Calculated properties

compound & space group & system & functional & remark & result & lab value \\
\hline
PdPt2Sb2 & R-3m & +1% uniaxial strain along [11-20] & DFT-r2SCAN & - & average volume per atom 20.0 Å³ per atom & - \\
monoclinic Li$_3$NbS$_2$Se$_2$ & Cc & Cc ordering, 53% unlike pairs & DFT-HSE06 & - & average volume per atom 29.4 Å³ per atom & - \\
tetragonal MnPtPd$_2$ & P4/mmm & - & DFT-r2SCAN & - & lowest zone-center optical phonon frequency (negative if imaginary) 127.8 cm-1 & - \\
tetragonal Y$_2$CoNi$_4$Si$_3$ & P-4m2 & at p = 4 GPa & DFT-r2SCAN & - & average volume per atom 14.3 Å³ per atom & - \\
tetragonal K$_2$HgSiSe$_4$ & I-42m & cell parameters taken from K$_2$HgGeSe$_4$ & DFT-HSE06 & - & compression modulus 20 GPa & - \\
monoclinic Sr$_2$ZrSnO$_6$ & C2/m & cell parameters taken from Sr$_2$ZrTiO$_6$ & DFT-PBEsol & - & computed energy gap 4.40 eV & - \\
orthorhombic Rb$_2$CuAgHfTe$_4$ & C222 & at p = 4 GPa & DFT-r2SCAN & - & average volume per atom 29.6 Å³ per atom & - \\
cubic Lu$_2$Zr$_2$S$_7$ & Fd-3m & - & DFT-PBEsol & - & average volume per atom 22.3 Å³ per atom & - \\
Cr & Im-3m & -1% biaxial strain in the (001) plane & DFT-r2SCAN & - & spectral reflectance at 589 nm 61.75 %; index of refraction at 589 nm 5.023; index of refraction at 193 nm 0.511 & unstrained Cr (Im-3m): refractive index 3.12 (at 550 nm) \\
tetragonal FeNi$_9$Zn$_2$ & P4/mmm & -3% (001) biaxial strain, out-of-plane dimension fixed & DFT-r2SCAN & - & total magnetic moment per atom 0.62 μ_B/atom & - \\
Ge4Se3Te & Pm & -1.6% uniaxial strain along [010] & DFT (LDA) & - & computed energy gap 0.52 eV & - \\
Y2CoPtGa4Al8 & I4/mmm & - & SevenNet-l3i5 (machine-learned potential) & - & elastic stiffness c44 25.88 GPa; Poisson's ratio (Voigt–Reuss–Hill average) 0.353; v$_L$ (polycrystal) 4.952 km s⁻¹; transverse sound velocity v$_t$ of the polycrystalline aggregate 2.361 km s⁻¹; Debye characteristic temperature from elastic data 300.9 K & - \\
monoclinic FePSe & P2$_1$/c & uniaxial [001] strain of -1.5% & DFT-r2SCAN & doubtful: the gap is so narrow that the bands may be inverted & CBM effective mass 1.67 mₑ & - \\
Sb4As2TeS3 & Cm & -0.8% uniaxial strain along [010] & HSE06+D3 & - & a-axis lattice constant 11.04 angstrom; lattice constant b 3.965 angstrom; unit-cell parameter c 12.77 angstrom; theoretical density 5.564 g/cm3; mean nearest-neighbor separation 2.501 angstrom; min. Sb–1NN distance 2.417 angstrom & - \\
rhombohedral Ge$_4$S$_2$SeTe & R3m & - & DFT-r2SCAN & - & average volume per atom 23.4 Å³ per atom & - \\
rhombohedral AuTaBr$_6$ & R-3 & - & DFT-r2SCAN & - & CBM effective mass 0.80 mₑ & - \\
SnGeSSe & Pmmn & - & DFT-PBEsol & - & average volume per atom 22.4 Å³ per atom & - \\
rhombohedral ZnAl$_4$As$_4$S & R3m & (0001)-plane biaxial strain: -2.4% & GW (G0W0 from r2SCAN) & - & computed energy gap 1.98 eV & - \\
Co3Ti2S2 & R-3m & on the lattice of Co3Sn2S2 & DFT-HSE06 & doubtful & computed energy gap 0.00 eV & - \\
rhombohedral Na$_8$SF$_6$ & R-3 & cell parameters taken from Ag$_8$SF$_6$ & HSE12s & - & computed energy gap 4.14 eV & - \\
tetragonal Mg$_4$ZrAg$_5$ & P4/mmm & - & DFT-r2SCAN & - & a-axis lattice constant 3.173 angstrom; unit-cell parameter c 18.17 angstrom; theoretical density 6.605 g/cm3; mean nearest-neighbor separation 2.869 angstrom; min. Ag–1NN distance 2.851 angstrom; distance from silver to the furthest atom in its first coordination sphere 3.541 angstrom & - \\
tetragonal Cu$_2$ZnSnSe$_4$ & I-42m & - & HSE12 & - & computed energy gap 0.94 eV & Cu2ZnSnSe4 (I-4): band gap 1.0 eV (direct) \\
YScAu2Si2 & P3m1 & at 4 GPa & DFT-PBEsol & - & average volume per atom 17.9 Å³ per atom & - \\
fluorite-type NpH$_2$ & - & (001)-plane biaxial strain: +2.4% & r2SCAN+SOC & not the ground state & total magnetic moment per atom 1.16 μ_B/atom & - \\